Simulation summary

gas-phase reaction SiMe3(NC4H8) + NH3 → SiMe2(NH2)(NC4H8) + CH4, NC4H8: pyrrolidino; ωB97M(2)//PBE0-D3(BJ) (remark: not checked against measurements; the barrier from the reactants' complex may be much higher); apparent enthalpy barrier of the single step at 298 K, relative to infinitely separated reactants 211.4 kJ/mol
the gas-phase silylation Ni(CH2CHCH2)Cp + SiH2Cl2 → Ni(SiHCl2)Cp + CH3CHCH2; PBE0-D3(BJ)//ωB97X-D3(BJ) (remark: not checked against measurements; part of the path wasn't followed, so the barrier may be higher); activation enthalpy at 298 K relative to the separated reactants on the singlet surface 44.4 kJ/mol
gas-phase reaction Al(EtCp)Cl2 → Al(CH3)Cl2 + cyclo[C(CH2)CHCHCHCH]; r²SCAN-D4//PBE0-D3(BJ) (remark: the same calculation in ωB97M-V missed its lab check on main-group barriers; a bond opens before this saddle, over an unknown barrier); ΔH‡ at 298 K for one step 184.2 kJ/mol
gas-phase reaction HN(CH3)2 + cyclo[CH2SiH2CH2SiH2] → CH3N(CH3)SiH2CH2SiH2CH3, second reactant: a molecular model of a carbosilane ring of two Si; surface modeled: a low-k organosilicate; PBE0-D3(BJ)//ωB97X-D3(BJ) (remark: not checked against measurements); activation enthalpy at 298 K relative to the separated reactants on the singlet surface 89.8 kJ/mol